At the HSEsol level, a Ca_Mg⁰ center in Ca₅Mg (P6̄2m) (36-atom simulation cell) shows a density of states within about 0.4 eV of the Fermi level of 0.867 states/eV per atom.